Task: estimate the r2SCAN+rVV10 result for KSe2 [Cmc21].
Answer: bulk modulus 15 GPa

Task: estimate the r²SCAN result for Ca3AlO [Pm-3m].
Answer: bulk modulus 55 GPa

Task: estimate the r2SCAN+rVV10 result for TlCu3In6GeSe13 [R3].
Answer: bulk modulus 35 GPa

Task: estimate the r²SCAN result for Sr5La19Bi3S29 [P1].
Answer: bulk modulus 64 GPa